Calculated properties

| crystal | space group | method | VB1–VB2 splitting [eV] |
|---|---|---|---|
| strontium indium sulfide Sr2InS4 | No. 2 | r²SCAN+rVV10 | 0.00 |
| CaRh2TeO6 | R3 | r²SCAN | 0.41 |
| SrTl2Po2 | No. 166 | r²SCAN+rVV10 | 0.86 |
| neodymium scandium oxide (NdScO3) | No. 62 | r²SCAN | 0.00 |
| C5H9NOS | No. 14 | r²SCAN+rVV10 | 0.00 |
| Y2ZnPdO6 | P21/c | r²SCAN | 0.00 |
| lithium dysprosium thulium selenide Li2DyTmSe4 | No. 10 | r²SCAN | 0.01 |
| Bi2MgS4 | C2/m | r²SCAN | 0.15 |
| Li3Sc3GeS8 | No. 166 | r²SCAN | 0.00 |
| Mg2HfSnO6 | R3 | r²SCAN | 0.00 |
| potassium lead cadmium oxide K2PbCdO4 | No. 10 | r²SCAN | 0.10 |
| Ac4SeS5 | No. 71 | r²SCAN+rVV10 | 0.03 |
| C18H36La2O18S6 | No. 2 | r²SCAN+rVV10 | 0.06 |
| potassium lithium barium chloride KLiBaCl4 | No. 11 | r²SCAN+rVV10 | 0.00 |
| silver magnesium aluminum chloride AgMgAlCl6 | No. 163 | r²SCAN | 0.00 |
| Sn2SiS4 | No. 8 | r²SCAN+rVV10 | 1.02 |
| mercury phosphide HgP2 | No. 164 | r²SCAN+rVV10 | 2.93 |
| potassium cerium thulium sulfide K3CeTm3S8 | No. 166 | r²SCAN+rVV10 | 0.00 |
| NaN2HO6 | C2/c | r²SCAN | 0.01 |
| CuAlI2Cl2 | No. 5 | r²SCAN+rVV10 | 0.04 |
| potassium lithium bismuth oxide KLi6BiO6 | No. 166 | r²SCAN | 0.06 |
| K2PbBeBr6 | R3 | r²SCAN+rVV10 | 0.37 |
| osmium tetraoxide (OsO4) | No. 121 | r²SCAN+rVV10 | 0.00 |
| thallium mercury gallium fluoride TlHgGaF6 | No. 149 | r²SCAN | 0.94 |